Computed values

1. La6Ni6Zn6H [P-6, no. 174], no spin: r²SCAN volume 18.9 Å³/atom
2. Nb8FeRh23 [P4/mmm, no. 123]: PBEsol volume 14.2 Å³/atom
3. DyMn2Si2 [I4/mmm, no. 139]: r²SCAN volume 15.7 Å³/atom
4. Pd3In7 [Im-3m]: r²SCAN volume 21.4 Å³/atom
5. Sc6OsO12 [R-3, no. 148]: r²SCAN volume 11.3 Å³/atom
6. Mo3Rh4 [P21/m, no. 11]: r²SCAN volume 14.4 Å³/atom
7. Ga2GeSe [I-42d]: HSE06 volume 24.0 Å³/atom
8. Zn2O(SO4) [C2/m, no. 12]: r2SCAN+rVV10 volume 12.1 Å³/atom
9. Zr3SnO7 [P21/m, no. 11]: r²SCAN volume 14.7 Å³/atom
10. PtGeAs [P2/m, no. 10]: r²SCAN volume 18.7 Å³/atom
11. La3Ga [Pm-3m, no. 221]: r²SCAN volume 30.1 Å³/atom
12. LiBaAs [P-6m2, no. 187]: r²SCAN volume 27.2 Å³/atom